DFT results

Compound & Case & Theory & Remark & ²H QCC (C_Q) [MHz] & Asymmetry parameter η of the electric field gradient tensor \\
\hline
amorphous InGaZnO4 (cooled at 3 K/ps) & H atom (neighbours Ga at 1.58 Å (which has 4 O), Zn at 2.01 Å (4 O); nearest O at 2.41 and 2.49 Å) at interstitial H (charge -1; as H on metal; nearest metals Ga at 1.6 Å, Zn at 2.0 Å, Zn at 2.4 Å, Ga at 3.1 Å and Zn at 3.1 Å) & DFT-r2SCAN & such values missed their lab check, which had only other elements; a learned potential made the glass; usually not the lowest form at this charge & 0.078 & 0.12 \\